Simulation summary

DFT (PBEsol) gives Sn2Si3GeSe12 in P1 a harmonic average of the effective mass of holes over crystal directions of 0.736 mₑ and an E$_{mix}$ (ref. SnGe$_2$Se$_6$ and SnSi$_2$Se$_6$, both C2/c) of -0.373 meV atom⁻¹.
DFT (PBEsol) predicts that SrScAgSe$_3$ in #63 has a harmonic average of the effective mass of holes over crystal directions of 0.344 mₑ and a 50th-percentile optical transition energy of 4.001 eV.
vdW-DF2 gives Ag2PdSnF8 in P-1 (remark: doubtful) a harmonic average of the effective mass of holes over crystal directions of 4.346 mₑ.
vdW-DF2 predicts that ZnAl$_2$SeTe$_3$ in #1 (remark: doubtful) has a harmonic average of the effective mass of holes over crystal directions of 0.359 mₑ.
LAK gives Ba$_2$SrMg$_3$O$_6$ in #5 (remark: doubtful) a harmonic average of the effective mass of holes over crystal directions of 3.491 mₑ.
vdW-DF-C09 gives Ba$_3$SrNb$_2$O$_9$ in #164 (remark: doubtful) a harmonic average of the effective mass of holes over crystal directions of 1.706 mₑ.
DFT (PBEsol) gives Zn$_3$Al$_2$Te$_6$ in #146 a harmonic average of the effective mass of holes over crystal directions of 0.590 mₑ.
DFT (LDA) gives SrGe2I5Br in Cm a harmonic average of the effective mass of holes over crystal directions of 1.061 mₑ.
HSE06+D3 gives BaPb3O4 in Pm a harmonic average of the effective mass of holes over crystal directions of 0.931 mₑ.
BLYP gives BaCaCdAs$_2$ in #36 a harmonic average of the effective mass of holes over crystal directions of 0.235 mₑ.
r²SCAN+rVV10 gives Ti$_3$FeRu$_5$Si$_3$ in #44 (remark: doubtful: the gap is so narrow that the bands may be inverted) a harmonic average of the effective mass of holes over crystal directions of 0.240 mₑ.
DFT (PBEsol) gives LaY3Zr4O14 in R-3m (remark: doubtful) a harmonic average of the effective mass of holes over crystal directions of 0.877 mₑ.
r²SCAN+D3(BJ) gives a sheet of Sb6S4Te5 in Cm (1 layer) a harmonic average of the effective mass of holes over crystal directions of 0.486 mₑ.
r²SCAN+D3(BJ) predicts that RhSbSe$_4$ in #12 has a harmonic average of the effective mass of holes over crystal directions of 0.324 mₑ.
DFT (PBEsol) predicts that Rb2ReI6 in Fm-3m (remark: not the ground state) has a harmonic average of the effective mass of holes over crystal directions of 1.832 mₑ, a shear modulus (VRH average) of 5.79 GPa, an E$_{Hill}$ of 14.98 GPa, an elastic tensor component C$_{11}$ of 17.10 GPa, an elastic tensor component C$_{12}$ of 9.66 GPa and an elastic tensor component C$_{44}$ of 7.78 GPa.
DFT (PBEsol) predicts that CaZn$_2$TeO$_6$ in #146 has a harmonic average of the effective mass of holes over crystal directions of 3.330 mₑ, a shear modulus (VRH average) of 52.42 GPa, an E$_{Hill}$ of 139.6 GPa, an elastic tensor component C$_{11}$ of 234.1 GPa, an elastic tensor component C$_{12}$ of 123.0 GPa and an elastic tensor component C$_{13}$ of 86.47 GPa.